First-principles data

- Al₂Se₂S (Imm2, No. 44): r²SCAN+rVV10 compression modulus 36 GPa
- HfZr2Pt4Sb4 (I-42m): r2SCAN compression modulus 125 GPa